Formula; Space group; Functional; Result
Ca2Ge2As3P; C2; r²SCANh; "electronic part of the relative permittivity (ε_el) 9.27; lowest optical phonon frequency at Γ 51 cm-1; top of the phonon spectrum at Γ with the LO–TO correction applied 405 cm-1"
Rb3YF6; I4/mmm; r²SCAN0; "electronic part of the relative permittivity (ε_el) 1.81; lowest optical phonon frequency at Γ -114 cm-1; top of the phonon spectrum at Γ with the LO–TO correction applied 502 cm-1"
Pb7Zr3O20; Cmmm; DFT-r2SCAN; "electronic part of the relative permittivity (ε_el) 5.82; lowest optical phonon frequency at Γ 48 cm-1; top of the phonon spectrum at Γ with the LO–TO correction applied 691 cm-1; mean wavenumber of the polar vibrational modes 223 cm-1"
ScV2O6; Cm; HSE06, on the structure from r²SCAN+U; electronic part of the relative permittivity (ε_el) 5.07
CdSc2O4; Fd-3m; DFT-r2SCAN; "electronic part of the relative permittivity (ε_el) 4.20; lowest optical phonon frequency at Γ 127 cm-1; top of the phonon spectrum at Γ with the LO–TO correction applied 656 cm-1; mean wavenumber of the polar vibrational modes 286 cm-1; smallest principal static dielectric constant 15.3"
chalcopyrite magnesium germanium arsenide; -; r²SCANh; "electronic part of the relative permittivity (ε_el) 9.30; lowest optical phonon frequency at Γ 79 cm-1; top of the phonon spectrum at Γ with the LO–TO correction applied 328 cm-1"
HgSO4; Pmn21; r²SCANh; "electronic part of the relative permittivity (ε_el) 3.36; lowest optical phonon frequency at Γ 42 cm-1; top of the phonon spectrum at Γ with the LO–TO correction applied 1218 cm-1"
MgBe2N2; P-3m1; r²SCANh; "electronic part of the relative permittivity (ε_el) 4.28; lowest optical phonon frequency at Γ 333 cm-1; top of the phonon spectrum at Γ with the LO–TO correction applied 995 cm-1"
AcBiO3; P21/c; r²SCANh; "electronic part of the relative permittivity (ε_el) 4.99; lowest optical phonon frequency at Γ -73 cm-1; top of the phonon spectrum at Γ with the LO–TO correction applied 610 cm-1"
SrZnB2O5; C2/c; r²SCANh; "electronic part of the relative permittivity (ε_el) 3.02; lowest optical phonon frequency at Γ 68 cm-1; top of the phonon spectrum at Γ with the LO–TO correction applied 1487 cm-1"
Ga2GeTe; I-42d; HSE06+D3; "electronic part of the relative permittivity (ε_el) 12.28; lowest optical phonon frequency at Γ 58 cm-1; top of the phonon spectrum at Γ with the LO–TO correction applied 312 cm-1"
Lu2MoO6; C2/c; r²SCANh; "electronic part of the relative permittivity (ε_el) 4.29; lowest optical phonon frequency at Γ 72 cm-1; top of the phonon spectrum at Γ with the LO–TO correction applied 902 cm-1"